Ti₂CoRuGe₂ [Pmc2₁]
functional: PET-OMat-S (machine-learned potential)
arithmetic mean of the Voigt and Reuss shear moduli: 59.80 GPa
Hill Young's modulus EH: 159.8 GPa
Poisson's ratio νH in the Hill approximation: 0.336
polycrystalline P-wave velocity: 5.655 km/s
shear sound speed (polycrystalline): 2.810 km/s
Debye temperature from elastic wave velocities: 383.7 K

CoPt4Fe3 [I4/mmm]
functional: GGA-PBEsol
remark: not the ground state; doubtful
arithmetic mean of the Voigt and Reuss shear moduli: 114.2 GPa
Hill Young's modulus EH: 295.8 GPa
maximum zone-centre vibrational frequency of the computational cell: 270.6 cm^-1
Poisson's ratio νH in the Hill approximation: 0.294
polycrystalline P-wave velocity: 4.996 km/s
shear sound speed (polycrystalline): 2.696 km/s

CsSnSbBr₆ [P312]
functional: r²SCAN
arithmetic mean of the Voigt and Reuss shear moduli: 2.16 GPa
Hill Young's modulus EH: 6.05 GPa
elastic stiffness constant C11: 17.45 GPa
elastic stiffness constant C12: 13.98 GPa
elastic stiffness constant C13: 8.55 GPa

vacancy-ordered double perovskite Rb₂SnCl₆, on the lattice of Cs2SnCl6
functional: PET-OMat-S (machine-learned potential)
arithmetic mean of the Voigt and Reuss shear moduli: 3.32 GPa
Hill Young's modulus EH: 7.87 GPa
elastic stiffness constant C11: 8.55 GPa
elastic stiffness constant C12: 2.00 GPa
elastic stiffness constant C44: 3.34 GPa
Poisson's ratio νH in the Hill approximation: 0.187

WNb2MoAs4 [Pmm2]
functional: PET-OMAD-S (machine-learned potential)
arithmetic mean of the Voigt and Reuss shear moduli: 92.45 GPa
Hill Young's modulus EH: 235.6 GPa
Poisson's ratio νH in the Hill approximation: 0.274
polycrystalline P-wave velocity: 5.543 km/s
shear sound speed (polycrystalline): 3.092 km/s
Debye temperature from elastic wave velocities: 403.2 K

Cd₆S₂SeTe₃ [P3m1]
functional: Stillinger-Weber (force field)
arithmetic mean of the Voigt and Reuss shear moduli: 25.57 GPa
Hill Young's modulus EH: 65.21 GPa
elastic stiffness constant C11: 81.33 GPa
elastic stiffness constant C12: 31.79 GPa
elastic stiffness constant C13: 29.50 GPa
elastic stiffness constant C33: 91.65 GPa

Lu₂C [P-3m1]
functional: PET-OMat-S (machine-learned potential)
arithmetic mean of the Voigt and Reuss shear moduli: 28.98 GPa
Hill Young's modulus EH: 74.85 GPa
elastic stiffness constant C11: 156.6 GPa
elastic stiffness constant C12: 41.99 GPa
elastic stiffness constant C13: 10.65 GPa
elastic stiffness constant C33: 112.8 GPa

BaPdRhGe₂ [C2]
functional: MACE-MPA-0 (machine-learned potential)
arithmetic mean of the Voigt and Reuss shear moduli: 24.92 GPa
Hill Young's modulus EH: 65.67 GPa
maximum zone-centre vibrational frequency of the computational cell: 224.4 cm^-1
Poisson's ratio νH in the Hill approximation: 0.318
polycrystalline P-wave velocity: 3.582 km/s
shear sound speed (polycrystalline): 1.851 km/s